We ran HSEsol on Cr(Sn) in a sheet of WSnS4 (1 in 6) (remark: doubtful) and found that its DOS near EF (about ±0.4 eV) is 0.153 states/eV per atom.

We ran DFT-r2SCAN on a neutral Mn vacancy in Sc2MnNiO6 (P21/c) (40-atom cell, from the pure elements) (remark: not the ground state) and found that its formation energy E_f is 7.19 eV.

When Cd(Mg) in Mg4CuGa (I422) (1 in 16) is calculated with DFT-r2SCAN, the substitutional energy is 0.11 eV.

When neutral La(i) in SrLaAg10 (Pmmm) (24-atom cell, from the pure elements) is calculated with DFT-PBEsol, the formation energy E_f is 1.26 eV.

When neutral Mo(Ag) in a sheet of Ag2MoBr6 (36-atom cell) is calculated with DFT-PBEsol, the WF is 5.63 eV.

We ran BEEF-vdW on LaAgZn2 (Pnma) and found that its DOS near EF (about ±0.4 eV) is 0.722 states/eV per atom.

When the Zn2OS(110) surface (I-42d) (5.2 Å film) is calculated with HSE12, the IP is 6.96 eV.

When Ag6Al (R-3) is calculated with EAM (force field) (remark: without LO-TO splitting), the ω_max(Γ) is 223 1/cm.

We ran DFT (LDA) on Br substituting for S (site 5 of 5) in Cd4Zn4S5Te3 (P3m1) (1 in 15) (remark: doubtful: it includes the strain energy of another functional's geometry) and found that its substitutional energy is 0.77 eV.

When the Cs5AuBr4(110) surface (I4/mmm) (14.4 Å film) is calculated with DFT-PBEsol, the IP is 4.78 eV.

We ran BEEF-vdW on the (10-10) surface of Sc3RuRh2Ga3 (P-62m) (6.3 Å film) and found that its WF is 3.92 eV.

We ran DFT-HSE06 on Na10CuAgAs4 (P2/m) and found that its photon energy at which the absorption coefficient reaches 10 μm⁻¹ is 2.131 eV, its reflectance (589 nm) is 31.86 %, its refractive index at a wavelength of 589 nm is 3.539, its imaginary part of the refractive index at 589 nm is 0.414, its refractive index at a wavelength of 193 nm is 1.071 and its imaginary part of the refractive index at 193 nm is 1.798.

We ran vdW-DF-cx on the (100) surface of Ni3GeSe4 (I-42m) (5.4 Å film) and found that its WF is 4.92 eV.

We ran r²SCAN+D4 on P(O) in AgNCO (P21/m) (1 in 8) and found that its theoretical largest eigenvalue gap in the neighborhood of the Fermi level is 0.866 eV and its theoretical energy separation between the highest filled and lowest empty states is 0.171 eV.

When the (110) surface of HfPtCuIn (F-43m) (9.1 Å film) is calculated with DFT-PBEsol, the surface energy is 1.63 J/m².

We ran LAK on SnGeSi2O8 (P1) (remark: doubtful) and found that its directionally averaged hole effective mass (harmonic mean) is 2.901 m_0.

We ran DFT-HSE06 on TiSb3P (Pm) and found that its theoretical bandgap is 0.00 eV.

We ran DFT-HSE06 on TaMnRuGa (F-43m) and found that its DOS near EF (about ±0.2 eV) is 0.433 states/eV per atom, its near-EF spin polarization is -99.65 % and its largest local magnetic moment (spin contribution) is 1.758 Bohr magnetons.

We ran DFT-r2SCAN on the laurionite-type HPbOI(010) surface (8.3 Å film) and found that its IP is 5.57 eV.

We ran DFT-PBEsol on Zr(W) in HfNb3WC5 (R3m) (1 in 4) and found that its DOS near EF (about ±0.4 eV) is 0.304 states/eV per atom.

We ran DFT-PBEsol on a neutral H vacancy in CeRuSiH (P4/nmm) (32-atom cell) and found that its DOS near EF (about ±0.4 eV) is 1.837 states/eV per atom, its near-EF spin polarization is 30.42 %, its total magnetization of the cell is 3.688 Bohr magnetons and its largest local magnetic moment (spin contribution) is 0.341 Bohr magnetons.

We ran r²SCAN+rVV10 on SrReSi (P4/nmm) and found that its DOS near EF (about ±0.4 eV) is 0.745 states/eV per atom.

We ran DFT-PBEsol on Al(Zn) (site 2 of 2) in Cd2Hg3Zn3Te8 (P-4) (1 in 6) (remark: doubtful) and found that its substitutional energy is 0.31 eV.

We ran DFT-PBEsol on the CuBiS2(100) surface (Fdd2) (3.8 Å film) and found that its surface energy is 0.19 J/m².